Simulation summary

1. RuSi [Pm-3m], H trapped at a vacancy of Si: RPBE on rescaled r2SCAN geometries (remark: not checked against measurements) log10 of the vacancy concentration per host atom required to trap 50% of the H at 100 °C -16.2, log10 of the vacancy concentration per host atom required to trap 50% of the H at 400 °C -9.2, log10 of the vacancy concentration per host atom required to trap 50% of the H at 800 °C -6.0
2. C–H bond scission in C5H6* to give C5H5* and H* on Ir(211): harmonic transition-state theory on rev-vdW-DF2 (remark: this method missed its lab check on barriers) base-10 logarithm of the forward reaction rate constant in s⁻¹ at 200 °C 6.5, base-10 logarithm of the forward reaction rate constant in s⁻¹ at 300 °C 7.6, base-10 logarithm of the forward reaction rate constant in s⁻¹ at 400 °C 8.4, log10 of the reverse rate coefficient in s⁻¹ per surface site at 300 °C, for unit coverages of the reacting species 3.9, log10 of the reaction probability per gas-surface collision at 300 °C 0.0
3. pristine (100) surface of TiN, reaction IiPr → C9H15N2* + H* (by C-H scission, on the surface's metal atoms; IiPr = 1,3-diisopropylimidazol-2-ylidene), 1.16 nm² supercell, gas pressure 10 Pa: transition-state theory on r2SCAN+rVV10 (remark: this method missed its lab check on sticking probabilities) log10 of the backward rate constant (s⁻¹) at 250 °C -1.3, log10 of the reaction probability per impingement at T = 250 °C -4.3
4. zinc-blende SiGe [F-43m], C on Si's site, an ordered alloy, charge 0, atom: Ge with 1 C at 2.10 Å and 3 Si at 2.44 to 2.45 Å, 2.1 Å from the defect: r2SCAN ΔSCF (remark: such values missed their lab check; metastable, as the same atoms form a lower defect; one k-point can split like atoms by about 0.3 eV) binding-energy shift of the Ge 2p photoemission peak from its position in the defect-free material 0.34 eV, initial-state term of ΔEB(Ge 2p) (defective minus perfect crystal) 0.27 eV, final-state contribution to the Ge 2p core-level shift relative to the perfect crystal 0.07 eV
5. reaction SiF3(CH(SiH3)2) + H2O = SiF3(OH) + SiH3(CH2SiH3) (aqueous, as written), un-ionized molecules at 1 M in pure water, without explicit solvation: LC-ωPBE-D3(BJ)/SMD//B3LYP-D4 (remark: checked against only a few measurements) Gibbs free energy change for the reaction at 25 °C -75.1 kJ/mol
6. polar o-ZrO2 with 12.5% of the cations replaced by Sn, zero stress, one Zr28Sn4O64 special quasirandom structure (SQS): HSE06 on r2SCAN+rVV10 geometries (remark: not checked against measurements) computed band-gap energy (counting any defect levels) 5.31 eV
7. non-crystalline In-Ga oxide of metal composition In:Ga = 3:1, In atom (bonded to 5 O; to 6 O without the defect; 3.99 Å from the defect) at an O vacancy holding one H (charge +1; as H on metal; the missing O was bonded to 1 In and 2 Ga; nearest metals Ga at 1.7 Å, In at 2.2 Å, Ga at 2.4 Å, Ga at 2.7 Å and Ga at 3.5 Å): r2SCAN (remark: not checked against measurements; a learned potential made the glass; without the cell's charged background, about 0.2 eV higher per unit of positive charge; with the core hole its sign may differ) initial-state In 1s core-level shift (CLS) from the mean In binding energy in the defect-free film -0.04 eV, initial-state indium 1s core-electron binding energy minus that of the same atom without the defect 0.20 eV
8. tungsten disilicide [I4/mmm], migration of the sodium interstitial: r2SCAN Na magnetic moment in the lowest-energy configuration 0.0 μB, relaxation volume in the lowest-energy state 22.8 Å³, shortest Na-Si distance in the lowest-energy state 2.22 Å, shortest Na-W distance in the lowest-energy state 2.50 Å
9. the reaction IrCl(CO)* → Ir(CO)* + Cl* on Si-terminated IrSi(011) (axes b < a < c): harmonic transition-state theory on rev-vdW-DF2 (remark: this method missed its lab check on barriers) base-10 logarithm of the forward reaction rate constant in s⁻¹ at 200 °C 8.1, base-10 logarithm of the forward reaction rate constant in s⁻¹ at 300 °C 8.9, base-10 logarithm of the forward reaction rate constant in s⁻¹ at 400 °C 9.4, log10 of the reverse rate coefficient in s⁻¹ per surface site at 300 °C, for unit coverages of the reacting species 6.0
10. aminated monoclinic HfO2(001), with 3.8 bridging NH2 and 3.8 bridging OH per nm², reaction BuSH → SBu* + H* (by S-H scission; BuSH = butanethiol), 1.06 nm² cell, gas at 10 Pa: transition-state theory on optB88-vdW//r2SCAN+rVV10 (remark: r2SCAN+rVV10 missed its lab check on sticking probabilities; the slab has a lower form; with estimated vibrations) log10(k/s⁻¹) from the adsorbed state at 250 °C 9.8
11. gas-phase dissociation ZrCp(OH)⁺ → ZrCp + OH⁺: ωB97M-V//ωB97X-D3(BJ) (remark: not checked against measurements; a ground state's spin is unsure) ΔE_diss(0 K) 13.01 eV
12. wurtzite ZnO (11-20) slab model (space group P63mc, 10 cation layers, no substrate), double-sided HF adsorption, 1 per side per 29 Å² cell: r2SCAN+rVV10 (remark: not checked against measurements) layer-resolved ECoN averaged over both slab faces, cation layer 1 from the surface 3.4, layer-resolved ECoN averaged over both slab faces, cation layer 2 from the surface 4.0, layer-resolved ECoN averaged over both slab faces, cation layer 3 from the surface 4.0, layer-resolved ECoN averaged over both slab faces, cation layer 4 from the surface 4.0, layer-resolved ECoN averaged over both slab faces, cation layer 5 from the surface 4.0